When a cadmium dopant on an aluminum site in AlNb₅ in C2/m (1/4 substitution) is calculated with r²SCAN, the energy of substitution is 1.24 eV.